Compound	Symmetry	Method	Remark	Result
monoclinic Ir₂GeSi	P2₁/c	r2SCAN	-	density of states at the Fermi energy including spin-orbit interaction 0.41 per eV per atom
RhIr3Ge4	Pm	r2SCAN	-	ρλ product along the least favorable axis 22.2 ×10⁻¹⁶ Ω m²
Sr4CaMg	P4/mmm	r2SCAN	metallic, and in good metals electrons carry most of the heat	B/G 2.27; longitudinal sound velocity 3.11 km/s; shear wave velocity 1.64 km/s; average sound velocity 1.83 km/s; ΘD 150 K; κL,min 0.27 W m⁻¹ K⁻¹
LaNi4Zn8	I4/mmm	r2SCAN	-	magnitude of CQ(Ni) 12.6 MHz; highest-frequency Ni NQR line 6.33 MHz
OsBr3Cl	Cc	HSE06	-	theoretical bandgap energy 0.98 eV
cubic Ti₃Te	Pm-3m	r2SCAN	-	average Bader charge of Ti 0.57 e; average Bader charge of Te -1.70 e
cubic Mn₂CuSe₄	Fd-3m	r2SCAN	-	fractional change in magnetic moment per fractional change in volume 0.77; bulk modulus B 71.8 GPa
monoclinic PuYbSi₂O₇	C2	r2SCAN+U	-	average Bader volume of Yb 13.3 Å^3; average Bader volume of Pu 18.4 Å^3; average Bader volume of Si 2.8 Å^3; average Bader volume of O 15.6 Å^3
cubic SnTi₃	Pm-3n	r2SCAN	-	CIE 1976 lightness 78; CIELAB a* (+ red, − green) -1; CIELAB b* 3; CIELAB chroma C* 4
hexagonal GaIn₂Y₆	P-62m	r2SCAN	-	average Bader charge of Y 1.26 e; average Bader charge of In -2.38 e; average Bader charge of Ga -2.77 e
monoclinic Cr₂Se₃	C2/m	r2SCAN	-	fractional change in magnetic moment per fractional change in volume 0.46; bulk modulus B 71.5 GPa
Au8Ga2Ge	C2/m	r2SCAN	-	imaginary part of the interband dielectric function at 3 eV 8.7; imaginary part of the interband dielectric function at 5 eV 5.4